DFT results

r2SCAN+rVV10 gives PdUCl6 in C2/m, no. 12 a hole effective mass mh* at 4° from [001] of 4.0 m0, a valence-band hole effective mass at an angle of 4° to the reciprocal axis a* of 6.7 m0 and a hole effective mass along the b axis of 30 m0.